First-principles data

NbN (Fm-3m), under a constant hydrostatic pressure of 4 GPa, in tension along [100], other stresses relaxed, stress and strain counted from the hydrostatic state by r2SCAN meta-GGA (remark: in r2SCAN the structure is unstable, or nearly so, even before it's strained) → volume change (at 1% tensile strain) 0.7 %, volume change (at 2.5% tensile strain) 1.7 %, volume change (at 5% tensile strain) 3.2 %, volume change (at 7.5% tensile strain) 4.8 %, volume change (at 10% tensile strain) 6.4 %, volume change (at 12.5% tensile strain) 7.9 %